DFT results

With r2SCAN meta-GGA, we obtain for HgZn3STe3 (P3m1) (+2.4% biaxial strain in the (10-10) plane) (remark: without LO-TO splitting) a highest Γ-point phonon frequency of 291 cm⁻¹.

With r2SCAN+rVV10, we obtain for AlSc$_2$O (#194) a density of states within about 0.2 eV of the Fermi energy of 0.415 states/eV per atom.

With r2SCAN+D3(BJ)+SOC, we obtain for TiNbN$_2$ (#26) a V/N of 10 A^3/atom.

With r2SCAN meta-GGA, we obtain for HgCdS$_2$ (#160) a wavenumber of the lowest-lying optical phonon at the Brillouin zone centre (negative if imaginary) of 20.33 cm⁻¹.